* NbCoSi [F4̄3m], uniaxially strained by +1.5% along [111]: LDA mean atomic volume 14.2 Å3/atom
* LaBiO₄ [C2/c]: MACE-MPA-0+D3(BJ) (machine-learned potential) mean atomic volume 14.9 Å3/atom
* Mo₂TiTe₆ [R3̄]: rVV10 mean atomic volume 27.0 Å3/atom
* NbV₂Mn₃Al₆ [Imm2]: MACE-MPA-0 (machine-learned potential) mean atomic volume 13.3 Å3/atom